Computed values

formula  symmetry  system  method  remark  result
CoFeRh2  I-4m2, no. 119  V_Co[0], 32 atoms per supercell  HSE  -  DOS within ~0.4 eV of EF 0.490 states/eV per atom; spin polarization near the Fermi level -51.27 %; largest on-site spin moment 3.475 Bohr magnetons
IrV11  C2/m, no. 12  v_V[0] (site 2 of 5), 24 atoms per supercell  SOGGA  -  DOS within ~0.4 eV of EF 1.311 states/eV per atom
Cu2NiSn  P4/nmm, no. 129  -  GGA-PBEsol  -  DOS within ~0.4 eV of EF 0.446 states/eV per atom
Ba5InGa2  Fmmm  Sn substituting for Ga, 1 in 8  HSE12s  -  DOS within ~0.4 eV of EF 0.944 states/eV per atom
TiRu2NiSi2  P4mm  -  r²SCAN  -  DOS within ~0.4 eV of EF 0.578 states/eV per atom
neptunium antimonide  Fm-3m, no. 225  Sn_Sb, site fraction 1/16  r²SCAN  doubtful: the run may have ended in a false, metastable or unconverged electronic or spin state  DOS within ~0.4 eV of EF 1.530 states/eV per atom; spin polarization near the Fermi level 89.81 %; total spin moment ms of the cell 62.01 Bohr magnetons; largest on-site spin moment 3.784 Bohr magnetons
Ga6Ir2Rh  P-3m1, no. 164  Cd_Ga (next to 4 Ir), site fraction 1/24  MS-PBEl  -  DOS within ~0.4 eV of EF 0.411 states/eV per atom
cubic perovskite strontium ferrate(IV)  -  -  r2SCAN-L  doubtful  DOS within ~0.4 eV of EF 0.228 states/eV per atom; spin polarization near the Fermi level -25.65 %